Compound	Symmetry	Case	Theory	Remark	Result
TiAl4O8	C2/m, monoclinic	-	r2SCAN+rVV10	-	average volume per atom 10.1 Å³ per atom
Ti4C2PS	P-6m2, hexagonal	-	DFT (PBEsol)	-	average volume per atom 12.2 Å³ per atom
Sc2Ba2P2C	I4/mmm, tetragonal	cell parameters taken from Ba2Sc2P2O	HISS	-	calculated Eg 0.00 eV
Cu5Ni	P2/m, monoclinic	-	r2SCAN+rVV10	-	average volume per atom 11.1 Å³ per atom
MgCdIn4O8	F-43m	-	PET-MAD-S 1.6 (machine-learned potential)	-	average volume per atom 13.3 Å³ per atom
Mn2CaP2	P-3m1, trigonal	-0.75% uniaxial strain parallel to [0001]	SevenNet-l3i5 (machine-learned potential)	without LO-TO splitting	maximum zone-center phonon frequency (no LO-TO splitting) 355 1/cm
ZrSn3S8	R-3m	on the lattice of ZrSn3Se8	rVV10	-	frequency of the lowest Γ-point optical mode (negative values denote imaginary frequencies) -50.57 1/cm
Al2In2N3As	Pm, monoclinic	(001) plane strained biaxially by -3%	r2SCAN meta-GGA	-	DOS near EF (about ±0.2 eV) 0.117 states/eV per atom; energy relative to the unstrained structure 20.71 meV atom⁻¹; average in-plane stress (σxx + σyy)/2 (tensile > 0) -7.351 GPa
Ge2STe	R3m, rhombohedral	at 2 GPa	rVV10	-	average volume per atom 24.2 Å³ per atom
Al2NP	Cm	-2% uniaxial strain along [100]	TM	-	average volume per atom 14.4 Å³ per atom
Cs3RbNa2Sb2	P3m1	-	DFT-LDA	-	average electron effective mass 0.15 mₑ
ScCuSe2	P-3m1	-	r2SCANh	-	calculated lowest direct bandgap 1.500 eV
GaBiO2S	P4mm, tetragonal	-	r2SCAN meta-GGA	-	E_form -1.37 eV per atom
GaIrSc	P-6m2, hexagonal	-	HSEsol+SOC	-	DOS near EF (about ±0.2 eV) 0.369 states/eV per atom; mean carrier speed at the Fermi energy 6.332 10⁵ m/s
AuFe4Zr	F-43m, cubic	-1.5% equibiaxial strain in (001), other strain components zero	r2SCAN meta-GGA	-	net magnetic moment μ 1.52 μB per atom
MnTa	Pm-3m, cubic	-	PET-OMAD-S (machine-learned potential)	-	Hill-averaged shear modulus GH 100.1 GPa; E_VRH 263.1 GPa; C11 439.7 GPa; C12 135.0 GPa; C44 75.06 GPa; Hill-averaged Poisson ratio 0.315
Ca2CN2I2	C2/m, monoclinic	-	DFT (PBEsol)	doubtful	directionally averaged hole effective mass (harmonic mean) 0.793 mₑ
Pd4Mo	I4/m, tetragonal	(001) plane strained biaxially by +1%	MEAM (force field)	-	frequency of the lowest Γ-point optical mode (negative values denote imaginary frequencies) 118.3 1/cm
Hf2Sc2O7	C2/m, monoclinic	-	DFT-LDA	doubtful: it includes the strain energy of another functional's geometry	E_form -3.70 eV per atom
V3TaS4Se4	P3m1, trigonal	-	rVV10	-	D_calc 5.395 g/cm³; average nearest-neighbor distance ⟨dNN⟩ 2.487 Å; a 3.333 Å; cell parameter along the c axis 24.89 Å; ⟨dNN⟩ (V site, 6-fold coordination) 2.450 Å
Ba2AgO2F	R-3m	-	r2SCAN meta-GGA	doubtful	directionally averaged hole effective mass (harmonic mean) 3.055 mₑ
NaGaAs	C2/m	-	rSCAN	-	average volume per atom 23.3 Å³ per atom
Cd2Zn2STe3	Pm	-	Stillinger-Weber (force field)	without LO-TO splitting	maximum zone-center phonon frequency (no LO-TO splitting) 387 1/cm
Sn2KCsO3	C2, monoclinic	cell parameters taken from CsKPb2O3	RS-DDH	-	calculated lowest direct bandgap 2.832 eV
BiFe2NaO6	R3, rhombohedral	-	r2SCAN meta-GGA	-	E_form -1.45 eV per atom
La2VAsO8	I-4m2	-	DFT (PBEsol)	-	bulk modulus B 116 GPa
GaZn2V	P4/mmm, tetragonal	-	PET-OMat-S (machine-learned potential)	-	average volume per atom 14.2 Å³ per atom
InAg4Y3O8	R-3m, rhombohedral	-	HSE06 hybrid DFT	-	calculated Eg 3.17 eV
Ga2B2P3Sb	R3m, rhombohedral	-	HSEsol	-	calculated Eg 1.14 eV
PbLa3O2	Fmmm, orthorhombic	-	revTPSS	-	DOS near EF (about ±0.4 eV) 0.448 states/eV per atom
K3NaSiCN4	Cm	-	r2SCAN meta-GGA	-	average electron effective mass 0.64 mₑ
PbSr2GeO4	Pmm2, orthorhombic	-	r2SCAN meta-GGA	doubtful: the cell and its end members may not have kept one structure	mixing enthalpy with respect to Pmmn SrGeO2 and Pmmn SrPbO2 0.182 meV atom⁻¹